PBE predicts that LiCrPBr (P3m1) (remark: doubtful: it includes the strain energy of another functional's geometry) has a formation energy of -0.64 eV atom⁻¹. PBE predicts that Ta4Nb4C5P3 (Cm) has a formation energy of -0.32 eV atom⁻¹. LDA gives MgHgZnS3 (P3m1) (remark: doubtful: it includes the strain energy of another functional's geometry) a formation energy of -0.85 eV atom⁻¹. MACE-MPA-0 (machine-learned potential) predicts that ordered LiTa0.25Nb0.75O3 (R3) has a formation energy of -2.70 eV atom⁻¹.